According to r2SCAN+rVV10, NaGeN in No. 186 has a magnetic moment of 0.00 μB per atom. According to DFT (PBEsol), the (203) surface of Y4Pd3Al16 in P4/mmm has a surface energy of 1.42 J/m².